Within DFT (r2SCAN), sodium lanthanum sulfide (NaLaS2) [#141] is found to have a total magnetic moment per atom of 0.0 μB per atom.
Within r²SCAN+rVV10, SrTl2Al2 [I4/mmm] is found to have a total magnetic moment per atom of 0.0 μB per atom.
Within HSE with 33% exact exchange, CuGaSe2 with Zn impurities at 10^19.4 cm⁻³, obtained under growth conditions of T = 375 °C, anion share 1 and Cu share 1 is found to have a base-10 logarithm of the hole concentration per cm³ of 19.07, an acceptor depth of 0.0408 eV and a supersaturation (μ − μ_sat) of -0.0210 eV.
cubic Laves phase LaAl2 [Fd-3m] was studied in DFT (r2SCAN), where its ΔHf equals -0.5 eV per atom. In the lab, it shows a formation enthalpy of -36 kcal/mol (298 K).
GaAlO3 [#161] was studied in DFT (r2SCAN), where its D_calc equals 5.32 g/cm^3, its E_hull (compound itself excluded from the hull) equals 14 meV atom⁻¹ and its cohesive energy Ec equals 5.67 eV per atom.
Within hybrid DFT (HSE06), NaTaTe2 [#11] is found to have a computed Eg of 0.0 eV.
Within DFT (r2SCAN), the (110) facet of tetragonal tin monophosphide is found to have a work function Φ of 4.3 eV.
Within PET-MAD, on structures that it relaxed and DFT didn't, the (210) surface of ThPtZn [Pnma] (remark: on (210), nearest to Pt and Th) is found to have an E_ads(dissociated CH4, adjacent fragments, MLIP//MLIP) of -0.05 eV.